DFT results

Calculations on LiMgHgBi in F-43m with r2SCAN meta-GGA (remark: doubtful: the gap is so narrow that the bands may be inverted) yield an electron effective mass of 0.07 mₑ.
With MVS, we obtain for CdMgO3Zn in #11 an electron effective mass of 0.25 mₑ.
Calculations on AuLa2LiO2Se2 in #115 with DFT (PBEsol) yield an electron effective mass of 0.25 mₑ.
With r²SCAN+D4, we obtain for BaBiBrCa in #166 an electron effective mass of 0.67 mₑ.
Calculations on F6MgNa2Zn in #225 with DFT-LDA yield an electron effective mass of 0.51 mₑ.
Calculations on F6Na2Zr in #162 with vdW-DF3-opt2 (remark: doubtful) yield an electron effective mass of 6.08 mₑ.
Calculations on Ba4GeO8Si in #31 with r2SCAN meta-GGA yield an electron effective mass of 0.48 mₑ.
With MGGAC, we obtain for AsGa4P2Sb in #115 an electron effective mass of 0.23 mₑ.
With LAK, we obtain for Cd3PbS3Se in #8 an electron effective mass of 0.48 mₑ.
Calculations on Br6InRb2Sc in #148 with DFT (PBEsol) (remark: doubtful) yield an electron effective mass of 0.99 mₑ.
Calculations on AlAuLiY in #216 with DFT (PBEsol) (remark: doubtful: the gap is so narrow that the bands may be inverted) yield an electron effective mass of 0.54 mₑ.
With DFT-LDA, we obtain for Mg4O8SnZr in #10 an electron effective mass of 0.42 mₑ.
With MS-B86bl, we obtain for Ge9Si in #160 an electron effective mass of 0.03 mₑ.
Calculations on BaSe2Te in #9 with EV93 (remark: doubtful) yield an electron effective mass of 0.85 mₑ.
With DFT-LDA, we obtain for K3RbSe2 in #115 an electron effective mass of 0.29 mₑ.
With DFT (PBEsol), we obtain for S5Sr4Zn in #139 an electron effective mass of 0.33 mₑ.
Calculations on Be2CuAlS4 in I-42m with DFT (PBEsol) yield an electron effective mass of 0.42 mₑ.
Calculations on GeN4Y2Zn in #82 with AM05 yield an electron effective mass of 0.42 mₑ.
Calculations on BiGaO3 in #8 with r2SCAN meta-GGA yield an electron effective mass of 0.38 mₑ.
With TASK, we obtain for Li2GaO2F in P-3m1 an electron effective mass of 0.60 mₑ.
With DFT-LDA, we obtain for Cl3K2Tl in #71 an electron effective mass of 0.61 mₑ.
With HSE06 hybrid DFT, we obtain for As4GaIn4N in #82 an electron effective mass of 0.03 mₑ.
Calculations on H2AsPZrO6 in P3 with r2SCAN meta-GGA yield an electron effective mass of 2.09 mₑ.
With HSE06+D3(BJ), we obtain for Ga4SSe5 in #8 an electron effective mass of 0.17 mₑ.
With DFT (PBEsol), we obtain for SrTe4Y2 in #10 an electron effective mass of 0.34 mₑ.
With DFT (PBEsol), we obtain for SSe3TeZn5 in #44 an electron effective mass of 0.10 mₑ.
Calculations on In2MgS4 in #82 with r2SCAN meta-GGA yield an electron effective mass of 0.27 mₑ.
Calculations on BaO6Sr2Zn3 in #5 with HSE06 hybrid DFT yield an electron effective mass of 0.38 mₑ.
With GLLB-SC, we obtain for SrBaNI in P-6m2 an electron effective mass of 0.66 mₑ.
Calculations on AgAlGa4Te8 in #111 with r2SCAN meta-GGA (remark: doubtful) yield an electron effective mass of 0.14 mₑ.
With r2SCAN meta-GGA, we obtain for AsBaO6Sb in #149 an electron effective mass of 0.45 mₑ.
With MS1, we obtain for BiK3MgO6Zn in #5 an electron effective mass of 0.46 mₑ.